Simulation summary

According to DFT (PBEsol), CuNaC₂ in #123 has a calculated smallest direct gap of 0.956 eV.

At the DD-r2SCANH level, BaSr3Cl4I4 in I4mm (on the lattice of BaSr3Cl4Br4) shows a calculated smallest direct gap of 4.614 eV.